Computed values

1. TiPBr (space group #156), (0001) plane strained biaxially by -1.5%, remaining dimensions unchanged: PBE computed band gap E_g 0.96 eV
2. Mo4Se5Te3 (space group #156): HSE06@PBE computed band gap E_g 0.84 eV
3. TaAs (space group #109): MS2 computed band gap E_g 0.00 eV
4. BN (space group #194): AM05 computed band gap E_g 1.62 eV [expt.: BN (hexagonal, P63/mmc): band gap 6.4 eV (approximate)]
5. GeBiSbTe4, freestanding sheet: HSE06 computed band gap E_g 0.58 eV
6. Hf3ZrO8 (space group P-42m): HSE06@PBE computed band gap E_g 6.41 eV
7. InGaP2 (space group Pmc21), Pm order with 67% unlike pairs: HSE06 computed band gap E_g 1.69 eV [expt.: In0.5Ga0.5P (alloy): band gap 1.99 eV (13 K, direct)]
8. Ti2SeS (space group #25), biaxial ε_∥ = +3.6%, (010) plane: GFN1-xTB (tight binding) computed band gap E_g 0.00 eV